{"compound": "20 µm of 3C-C, doped to 2e15 cm⁻³", "method": "Quantum ESPRESSO (PBE)", "breakdown voltage [V]": 3590, "field at which electrons ionise 10⁴ times per cm [MV/cm]": 5.72, "holes' ionisation threshold [eV]": 6.30}
{"compound": "10-µm-thick wurtzite GaN drift layer doped at 6×10¹⁵ cm⁻³", "method": "VASP (PBE)", "breakdown voltage [V]": 1290, "peak field at breakdown [MV/cm]": 1.88, "log10 of the tunnelling current at breakdown [A/cm²]": -2.34, "electrons' drift velocity at breakdown [10⁷ cm/s]": 1.13, "holes' ionisation threshold [eV]": 3.05}